Computed values

crystal; system; functional; remark; quadrupole coupling C_Q of ⁷¹Ga [MHz]
amorphous Ga2O3; "Ga atom (bonded to 6 O; 3.05 Å from the defect) at an O vacancy holding one H (charge +1; as H on metal; the missing O was bonded to 3 Ga; nearest metals Ga at 1.9 Å, Ga at 2.1 Å, Ga at 2.1 Å, Ga at 3.0 Å and Ga at 3.2 Å)"; LAK on r2SCAN geometries; "such values missed their lab check; a learned potential made the glass"; 13.5